DFT results

## LuZr3S6 (C2/m), wavelength: 633, thickness: 200
PBEsol, from the optical spectrum results
plasma frequency ωp of the free electrons: 3.97 eV

## Li2Mg2AgGa5 (P42/m)
r2SCAN, from the optical spectrum results
plasma frequency ωp of the free electrons: 6.26 eV